DFT results

| Formula | Symmetry | Method | Lowest optical phonon at the zone centre (negative if imaginary) [cm⁻¹] | Electron-phonon coupling constant λ | Electrons' mean free path at 300 K [nm] |
|---|---|---|---|---|---|
| GaCuPdIr | F-43m | GGA-PBEsol | 147.7 | 0.116 | 30.27 |